Relaxed structures from a DFT study of these cases:
- a 2-atom Nb cluster on bare monoclinic HfO2(-111)
- a single Nb adatom on bare monoclinic HfO2(-111)
- a 3-atom Nb cluster on bare monoclinic HfO2(-111)
- a 4-atom Nb cluster on bare monoclinic HfO2(-111)
- a 5-atom Nb cluster on bare monoclinic HfO2(-111)
- a 6-atom Nb cluster on bare monoclinic HfO2(-111)

They can include metastable forms and reference structures, such as a clean host or a free molecule. Learned potentials proposed many of the starting structures, and made any amorphous part.

A slab (Hf36Nb6O72), relaxed in PBEsol with the first 36 atoms held:
114
Lattice="11.8704 0 0 -4.9449 11.0328 0 0 0 27.3" pbc="T T F"
O 7.924 3.174 2
O 2.319 6.852 2
O -3.286 10.529 2
O 10.59 0.416 2.448
O 4.985 4.093 2.448
O -0.62 7.771 2.448
O 4.385 0.5 2.553
O -1.22 4.177 2.553
O 5.045 7.855 2.553
O 8.164 0.628 2.949
Hf 9.442 2.306 2.904
O 2.559 4.306 2.949
Hf 3.837 5.984 2.904
O -3.046 7.983 2.949
Hf -1.768 9.662 2.904
O 1.771 1.988 3.136
O 8.036 5.665 3.136
O 2.431 9.343 3.136
Hf 3.79 2.556 3.16
Hf -1.815 6.234 3.16
Hf 4.451 9.911 3.16
Hf 6.25 0.095 3.445
Hf 0.579 0.316 3.425
Hf 0.645 3.772 3.445
Hf 6.844 3.994 3.425
Hf 6.91 7.45 3.445
Hf 1.239 7.671 3.425
O 5.826 2.098 3.943
O 0.221 5.776 3.943
O 6.486 9.454 3.943
O -0.571 2.208 4.154
O 5.695 5.886 4.154
O 0.09 9.564 4.154
O 8.513 3.06 4.492
O 2.908 6.738 4.492
O -2.697 10.416 4.492
O 3.73 2.887 5.132
O -1.875 6.575 5.128
O 4.398 10.237 5.132
O 6.636 0.175 5.492
O 1.023 3.842 5.505
O 7.301 7.54 5.502
O 0.236 0.268 5.728
O 6.491 3.935 5.737
O 0.886 7.632 5.717
Hf 5.481 2.017 6.018
Hf -0.131 5.709 6.05
Hf 6.152 9.367 6.027
O 4.211 0.425 6.197
O -1.391 4.093 6.221
O 4.882 7.784 6.203
Hf -0.287 2.243 6.28
Hf 5.987 5.929 6.29
Hf 0.374 9.594 6.274
O 9.631 1.664 6.549
Hf 8.528 3.529 6.49
Hf 2.926 7.202 6.482
Hf -2.678 10.895 6.487
O 4.04 5.351 6.568
O -1.565 9.043 6.596
Hf 8.379 0.077 6.729
Hf 2.763 3.783 6.746
Hf -2.813 7.423 6.768
O 8.022 5.512 7.046
O 2.425 9.187 7.039
O 1.751 1.845 7.081
O 1.625 5.624 7.229
O 7.206 1.888 7.281
O -3.985 9.285 7.282
O 4.519 2.864 7.633
O -1.124 6.545 7.634
O 5.193 10.259 7.643
O -0.311 2.612 8.325
O 5.956 6.322 8.304
O 0.446 10.105 8.296
O 8.793 3.507 8.589
O 3.303 7.327 8.626
O -2.394 10.941 8.615
O 2.449 3.707 8.828
O 3.108 11.01 8.837
O -3.201 7.362 8.866
Hf 1.42 1.815 9.328
Hf 7.592 1.969 9.325
Hf 7.601 5.43 9.311
Hf 2.151 9.109 9.279
Hf -3.61 9.374 9.327
Hf 2.059 5.754 9.364
O 0.789 7.498 9.395
Hf 4.478 3.153 9.595
Hf 5.167 10.641 9.607
O 0.248 0.162 9.741
O 6.484 3.725 9.683
O 0.057 5.078 9.666
Hf -1.23 6.835 9.71
O 6.336 8.87 9.816
Hf -0.586 10.791 9.832
O 5.708 1.388 9.885
Hf -1.298 3.455 9.859
Hf 5.095 7.198 9.968
O 9.469 1.607 10.249
O 4.042 5.166 10.214
O 9.455 5.26 10.237
O -1.787 9.011 10.232
O 3.263 1.646 10.311
O 3.959 9.23 10.518
O 0.403 2.774 10.839
O 6.646 6.302 10.778
O 0.858 9.752 10.839
Nb 0.952 7.753 11.569
Nb 0.754 4.767 11.754
Nb 3.103 5.621 12.082
Nb 3.213 8.031 12.237
Nb -0.66 6.21 13.187
Nb 1.376 6.46 14.089

A slab (Hf36Nb6O72), relaxed in rev-vdW-DF2 with the first 36 atoms held:
114
Lattice="11.8704 0 0 -4.9449 11.0328 0 0 0 27.3" pbc="T T F"
O 7.924 3.174 2
O 2.319 6.852 2
O -3.286 10.529 2
O 10.59 0.416 2.448
O 4.985 4.093 2.448
O -0.62 7.771 2.448
O 4.385 0.5 2.553
O -1.22 4.177 2.553
O 5.045 7.855 2.553
O 8.164 0.628 2.949
Hf 9.442 2.306 2.904
O 2.559 4.306 2.949
Hf 3.837 5.984 2.904
O -3.046 7.983 2.949
Hf -1.768 9.662 2.904
O 1.771 1.988 3.136
O 8.036 5.665 3.136
O 2.431 9.343 3.136
Hf 3.79 2.556 3.16
Hf -1.815 6.234 3.16
Hf 4.451 9.911 3.16
Hf 6.25 0.095 3.445
Hf 0.579 0.316 3.425
Hf 0.645 3.772 3.445
Hf 6.844 3.994 3.425
Hf 6.91 7.45 3.445
Hf 1.239 7.671 3.425
O 5.826 2.098 3.943
O 0.221 5.776 3.943
O 6.486 9.454 3.943
O -0.571 2.208 4.154
O 5.695 5.886 4.154
O 0.09 9.564 4.154
O 8.513 3.06 4.492
O 2.908 6.738 4.492
O -2.697 10.416 4.492
O 3.726 2.89 5.148
O -1.878 6.577 5.142
O 4.393 10.236 5.146
O 6.641 0.176 5.505
O 1.029 3.843 5.519
O 7.305 7.541 5.516
O 0.232 0.266 5.748
O 0.883 7.629 5.739
O 6.487 3.934 5.758
Hf 5.481 2.02 6.039
Hf 6.152 9.37 6.048
Hf -0.13 5.711 6.072
O 4.21 0.425 6.216
O -1.393 4.093 6.241
O 4.879 7.784 6.23
Hf -0.287 2.242 6.303
Hf 5.987 5.928 6.317
Hf 0.374 9.595 6.299
Hf 8.526 3.524 6.511
Hf 2.923 7.194 6.506
Hf -2.679 10.89 6.509
O 9.629 1.659 6.565
O 4.037 5.345 6.589
O -1.566 9.038 6.618
Hf 8.377 0.07 6.758
Hf 2.759 3.772 6.778
Hf -2.816 7.414 6.795
O 1.753 1.841 7.109
O 8.024 5.509 7.074
O 2.424 9.181 7.073
O 7.198 1.883 7.32
O 1.618 5.618 7.275
O -3.992 9.28 7.32
O 4.522 2.855 7.679
O -1.121 6.537 7.675
O 5.199 10.257 7.684
O 5.95 6.31 8.347
O 0.435 10.096 8.34
O -0.319 2.596 8.366
O 8.799 3.503 8.623
O 3.298 7.322 8.676
O -2.392 10.937 8.652
O 2.443 3.698 8.879
O -3.202 7.355 8.909
O 3.107 11.006 8.88
Hf 2.145 9.106 9.333
Hf 1.417 1.809 9.386
Hf 7.59 1.964 9.379
Hf 7.601 5.43 9.368
Hf 2.05 5.742 9.428
Hf -3.615 9.367 9.379
O 0.784 7.497 9.459
Hf 4.476 3.149 9.653
O 6.485 3.723 9.745
O 0.051 5.07 9.728
Hf 5.163 10.635 9.665
O 0.248 0.154 9.813
Hf -1.232 6.833 9.765
O 5.707 1.378 9.942
Hf -1.304 3.446 9.914
O 6.331 8.856 9.858
Hf -0.591 10.785 9.896
Hf 5.083 7.19 10.028
O 9.458 1.604 10.325
O 4.04 5.161 10.276
O 9.451 5.252 10.316
O -1.795 9.002 10.306
O 3.255 1.64 10.39
O 3.954 9.224 10.583
O 6.649 6.301 10.846
O 0.398 2.764 10.906
O 0.865 9.754 10.907
Nb 0.955 7.746 11.663
Nb 0.749 4.768 11.854
Nb 3.116 5.609 12.18
Nb 3.231 8.027 12.352
Nb -0.672 6.226 13.301
Nb 1.382 6.463 14.213
